Simulation summary

Formula & Symmetry & Case & Method & Result \\
\hline
NiVO$_{4}$ & P2/c & in the FeVO$_{4}$ lattice & r²SCAN & mean nearest-neighbour distance 1.836 Å; average of the 6 shortest interatomic distances from the Ni site 1.981 Å \\
Sn$_{4}$B$_{2}$TeSe & P-6m2 & in the Sn$_{4}$C$_{2}$TeSe lattice & r²SCAN & mean nearest-neighbour distance 2.621 Å; average of the 6 shortest interatomic distances from the B site 2.493 Å \\